According to HSE06, YCu4Zn2 (space group I4/mmm, tetragonal) has a bulk modulus K of 96 GPa.
According to optB86b-vdW, LiMgAuSe2 (space group Pccm, orthorhombic) has a mean atomic volume of 22.1 Å³/atom.
At the PBEsol level, MnNiIrPt (space group Pmmm, orthorhombic) (keeping the VNiIrPt lattice) (remark: without LO-TO splitting) shows a highest optical phonon frequency at Γ of 246 cm-1.
At the PBEsol level, TiPtSi (space group F-43m, cubic) ((001)-plane biaxial strain: +0.5%) (remark: without LO-TO splitting) shows a highest optical phonon frequency at Γ of 298 cm-1.